DFT results

| crystal | symmetry | system | method | remark | result |
|---|---|---|---|---|---|
| CdHg₇S₆Se₂ | P3m1, trigonal | - | HSE06 | - | theoretical min. direct gap 0.168 eV |
| MgCd₃SeTe₃ | P3m1, trigonal | - | M06-SX | - | theoretical min. direct gap 1.473 eV; directionally averaged hole effective mass (harmonic mean) 0.308 m_0 |
| CsHI₂ | I4/mcm, tetragonal | -1.5% uniaxial strain along [100] | RS-DDH | - | theoretical min. direct gap 5.951 eV |
| FeSbO₄ | I4₁md, tetragonal | +2.4% biaxial strain in the (001) plane, other dimensions held | HSE06 | - | theoretical min. direct gap 2.804 eV; largest on-site spin moment 4.184 μ_B; E_strained − E_unstrained 16.22 meV/atom; ⟨σ_∥⟩ (tension positive) 9.178 GPa |
| In₃Al₂P₃Sb₂ | Imm2, orthorhombic | on the lattice of In3Al2As3Sb2 | PBEsol | doubtful: the gap is so narrow that the bands may be crossed or inverted | theoretical min. direct gap 0.138 eV |
| CsKGe₂As₂ | P3m1, trigonal | - | HSEsol | - | theoretical min. direct gap 0.627 eV; directionally averaged hole effective mass (harmonic mean) 0.261 m_0 |
| HfS₂ | P6₃/mmc, hexagonal | on the lattice of TiS2 | MS-PBEl | doubtful: the gap is so narrow that the bands may be crossed or inverted | theoretical min. direct gap 1.023 eV |
| SiSeS | Pbcm, orthorhombic | Pbcm order with 33% unlike pairs | HSE06+D3 | - | theoretical min. direct gap 3.675 eV |
| Cd₆S₂Se₃Te | Cm, monoclinic | +1.6% biaxial strain in the (001) plane, other dimensions held | HSE06 | - | theoretical min. direct gap 1.206 eV; E_strained − E_unstrained 4.909 meV/atom; ⟨σ_∥⟩ (tension positive) 1.659 GPa |
| AgCdPS4 | I-4 | on the lattice of NaCdPS4 | LDA | - | theoretical min. direct gap 1.818 eV |
| Pb₂H₇NS | Cc, monoclinic | - | GW (G₀W₀@HSE06) | - | theoretical min. direct gap 3.112 eV |
| Mg3In2P4 | C2/c | at 6 GPa | evGW0@r2SCAN | - | theoretical min. direct gap 1.876 eV |